{"compound": "quaternary Heusler CoMnNiSn", "method": "DFT (r2SCAN)", "DOS within ~0.2 eV of E_F [states/eV per atom]": 0.236, "average Fermi velocity [10⁵ m/s]": 7.392, "spin polarization around the Fermi energy [%]": 30.18, "highest spin moment of any atom [μ_B]": 3.828}
{"compound": "AlCuO2", "space_group": "R3m, no. 160", "method": "rigid-ion Morse (force field)", "elastic tensor component C44 [GPa]": 36.80, "Poisson's ratio (Voigt–Reuss–Hill average)": 0.396, "longitudinal wave velocity of the polycrystalline aggregate [km s⁻¹]": 6.993, "transverse wave speed c_T in a polycrystalline solid [km s⁻¹]": 2.902, "Θ_D (elastic) [K]": 464.0}